Simulation summary

Crystal, Space group, Case, Method, Remark, Result, experimental value
Sb4SeTe5, P2/m, "2D sheet, 1 layer", MACE-MPA-0+D3(BJ) (machine-learned potential), -, cleavage energy 0.48 J/m^2, -
AlIn3AsSb3, Amm2, -, PBEsol, -, mean In–neighbor distance (4 nearest neighbors) 2.768 Å, -
barium hafnium lead oxide (Ba3HfPb2O9), P4/mmm, "neutral vacant Pb site (Va_Pb), 30-atom cell, from the pure elements", MACE-MPA-0 (machine-learned potential), -, E_f 7.24 eV, -
hafnium tantalum selenide (HfTaSe4), C2/m, "2D sheet, 1 layer", PBE, -, E_vac − EF 4.80 eV, -
intermetallic Li5TlIn(11-20) surface, R3m, 6.8 Å film, r2SCAN, doubtful, density of states N(E) averaged over approximately EF ± 0.2 eV 0.472 states/eV per atom, -
wurtzite AlP, P63mc, -, r2SCAN0, -, theoretical widest band gap in the vicinity of the Fermi level 3.722 eV; theoretical energy gap between occupied and unoccupied states 3.722 eV, AlP (F-43m): band gap 2.45 eV (300 K)
ReSSe, P-3m1, -, PBEsol, doubtful: it includes the strain energy of another functional's geometry, heat of formation -0.26 eV per atom, -
titanium vanadium germanide (TiVGe4), F222, -, r2SCAN, -, heat of formation -0.25 eV per atom, -
B2NAs(0 1 0) surface, Cm, 8.4 Å film, PBE, -, VBM depth below vacuum 5.09 eV, -
hafnium tantalum telluride (HfTaTe4), P-3m1, "Zr incorporated on the Hf sublattice (Zr_Hf), 1 in 4", MACE-MPA-0 (machine-learned potential), doubtful: it includes the strain energy of another functional's geometry, energy of substitution -0.18 eV, -
Ga3AlAs2P2, Cm, "(010) surface, 9.8 Å film", PBE, -, VBM depth below vacuum 5.20 eV, -
In2SeS, P21/m, "2D sheet, 2 layers", HSE06@PBE, -, VBM depth below vacuum 6.04 eV, -
Mg2SnSiN4, I-4, -, PBE+D3, -, theoretical band-gap energy 2.30 eV, -
indium aluminum nitride (InAlN2), -, "slab model of the (010) surface, about 12 Å thick (on the ordered crystal's own axes), with Ga for the outermost In", PBEsol, -, CBM depth below vacuum 4.26 eV, -
magnesium beryllium cadmium telluride (Mg2BeCd2Te5), R3m, -, PBE, -, heat of formation -0.55 eV per atom, -
Co2CrSi Heusler alloy(1 1 0) surface, -, 6.0 Å film, PBE, -, density of states N(E) averaged over approximately EF ± 0.2 eV 1.068 states/eV per atom; spin polarization near the Fermi level 49.70 %; largest atomic spin magnetic moment 2.469 μ_B, -
gallium aluminum nitride (GaAlN2), Pmn21, "(1 0 0) slab, 9.5 Å film", PET-OMat-S (machine-learned potential), -, surface energy γ 1.96 J/m^2, -
TiSiC2, P3m1, -, r2SCAN, -, theoretical widest band gap in the vicinity of the Fermi level 1.234 eV; theoretical energy gap between occupied and unoccupied states 1.234 eV, -
Ga5As4Sb, Imm2, -, PBEsol, -, unit-cell parameter a 4.090 Å; b-axis length 20.42 Å; lattice constant c 5.762 Å; mass per unit volume 5.313 g/cm³; average distance from each atom to its closest neighbor 2.479 Å; minimum atomic pair distance r_min 2.461 Å, -
SnGeSSe, R3m, -, PET-OMAD-S (machine-learned potential), -, softest optical mode frequency at q = 0 (negative if unstable) 67.76 cm⁻¹, -
Sb2Se2Te, R3m, "2D sheet, 1 layer", PBE+D3(BJ), -, heat of formation -0.14 eV per atom, -
intermetallic TiWAl4, Amm2, -, PET-OMat-S (machine-learned potential), -, mean atomic volume 15.5 Å³ per atom, -
SiGe(0 0 1) surface, C2/m, "10.2 Å film, hydrogen-capped", PBE, -, CBM depth below vacuum 3.66 eV, -
hafnium zirconium nitride (HfZrN2), Pmmn, "(1 0 0) slab, 9.4 Å film", PET-OMAD-S (machine-learned potential), -, surface energy γ 2.53 J/m^2, -